Task: estimate the HSE06 result for interstitial Fe in BN in F-43m (charge +1, 1 unpaired electron) (remark: from a small supercell, whose images affect the defect strongly).
Answer: d(Fe–B) for the 2 closest B atoms 1.77 Å, d(Fe–B) for the 3rd–4th nearest B atoms 1.80 Å, d(Fe–N) to the closest N atom 1.87 Å, 2nd shortest Fe-N interatomic distance around Fe 1.88 Å, Fe–N distance (3rd nearest N atom) 1.92 Å and distance from Fe to each of its 4th through 6th closest N neighbors 1.95 Å